Computed values

crystal	case	method	remark	result
(10$\bar{1}$7)[1$\bar{2}$10] symmetric tilt grain boundary in hcp Ru	-	r²SCAN	not checked against measurements	W$_{sep}$ 4.59 J m⁻²
(33$\bar{6}$2) twin grain boundary in WC-structure MoP	-	RPBE	not checked against measurements	W$_{sep}$ 2.70 J m⁻²
the (31-42) twin boundary in hcp Hf	-	r²SCAN	not checked against measurements; may depend on the cell's size; the boundary is a wide layer	W$_{sep}$ 3.24 J m⁻²
the fcc Cu(111) / 7.5 Cl atoms per nm² / fcc Cu(111) junction	listed from the bottom up, close-packed rows parallel, the two leads aligned	PBEsol	the same calculation in r2SCAN missed its lab check; an idealized interface	separation energy per unit area at the weakest plane 0.26 J m⁻²
the Σ33 (714)[11-2] symmetric tilt grain boundary in CsCl-type RhAl	-	PBEsol	not checked against measurements	W$_{sep}$ 3.17 J m⁻²
two CsCl-type NiAl(110) electrodes joined by 3.4 C atoms per nm²	written bottom/top, parallel close-packed rows	r²SCAN	this method missed its lab check; an idealized interface	separation energy per unit area at the weakest plane 3.19 J m⁻²
Σ13 (320)[001] symmetric tilt grain boundary in rock-salt TiN	-	PBEsol	not checked against measurements	W$_{sep}$ 2.27 J m⁻²
(21$\bar{3}$1) twin grain boundary in AlB$_{2}$-structure TiB$_{2}$	-	RPBE	not checked against measurements	W$_{sep}$ 4.52 J m⁻²
fcc Al Σ33(441)/[1$\bar{1}$0] symmetric tilt boundary	-	RPBE	not checked against measurements	W$_{sep}$ 1.35 J m⁻²
Σ5 (001) twist grain boundary in bcc Ta	-	RPBE	not checked against measurements; the cut leaves faces that lie above the crystal's plain ones	W$_{sep}$ 4.14 J m⁻²
the bcc Mo(110) / 7.1 Cl atoms per nm² / bcc Mo(110) junction	listed from the bottom up, close-packed rows parallel	PBEsol	the same calculation in r2SCAN missed its lab check; an idealized interface	separation energy per unit area at the weakest plane 1.81 J m⁻²
Σ35 (513)[11-2] symmetric tilt grain boundary in fluorite NiSi2	-	r²SCAN	not checked against measurements; a lower structure may exist; the cut leaves faces that lie above the crystal's plain ones	W$_{sep}$ 2.17 J m⁻²